Computed values

r²SCAN on HSE06 geometries run on monoclinic hafnium(IV) oxide, Al on the Hf site complexed with the O vacancy, charge +2, spin 1/2, on the O site with 3 Hf at a mean 2.08 Å, about C1 symmetry, nucleus: O with 1 Al at 1.85 Å and 2 Hf at 2.08 to 2.18 Å, 2.39 Å from the atom with the most spin (remark: in a test radical the isotropic part was over 25% off the all-electron value) finished: isotropic ¹⁷O hyperfine coupling a = -38.1 MHz, axial ¹⁷O hyperfine coupling b (A∥ = a + 2b) = -23.1 MHz
r²SCAN on HSE06 geometries run on low quartz (silicon(IV) oxide), Se on the O site, charge -1, spin 1/2, about C1 symmetry, nucleus: O with 2 Si at 1.59 to 1.67 Å, 1.67 Å from the atom with the most spin (remark: this charge is never the stable one; in a test radical the isotropic part was over 25% off the all-electron value) finished: isotropic ¹⁷O hyperfine coupling a = -20.3 MHz, axial ¹⁷O hyperfine coupling b (A∥ = a + 2b) = -2.39 MHz